ScTi2Cu6 [R-3m]
functional: r2SCAN
shear modulus: 47.7 GPa
Young's modulus: 127 GPa
Poisson ratio: 0.33
density: 7.04 g/cm³
hydrostatic bulk modulus: 122 GPa
universal anisotropy index: 0.45

HfZrAu [P4/mmm]
functional: r2SCAN
shear modulus: 55.6 GPa
Young's modulus: 147 GPa
Poisson ratio: 0.32
density: 12.5 g/cm³
hydrostatic bulk modulus: 135 GPa
universal anisotropy index: 0.68

MnFe3 [I4/mmm]
functional: r2SCAN
shear modulus: 57.0 GPa
Young's modulus: 152 GPa
Poisson ratio: 0.33
density: 7.52 g/cm³
hydrostatic bulk modulus: 147 GPa
universal anisotropy index: 6.5

MnZrSe$_4$ [No. 12]
functional: r2SCAN+rVV10
shear modulus: 18.1 GPa
Young's modulus: 46.0 GPa
Poisson ratio: 0.27
density: 5.45 g/cm³
hydrostatic bulk modulus: 27.1 GPa
universal anisotropy index: 3.2